Q: What does r²SCAN+rVV10 give for HP3-SiS<sub>2</sub>(310) surface?
A: The surface energy γ is 0.83 J m⁻².

Task: estimate the PBEsol+DMFT at 600 K result for wurtzite MnO.
Answer: minimum of the magnetic-ion character at the VBM and at the CBM (DMFT, 0 if gapless or if the gap is set by a wide band) 0.00 % and site-averaged persistent magnetic moment μ_Mn in DMFT 4.80 μ_B

Task: estimate the GGA-PBEsol result for Y2GaAs [Cmcm].
Answer: mean atomic volume 23.7 A^3/atom

Task: estimate the r²SCAN result for Ti<sub>2</sub>Ta<sub>3</sub>W(01-1) surface [P-1, #2].
Answer: surface energy γ 2.49 J m⁻²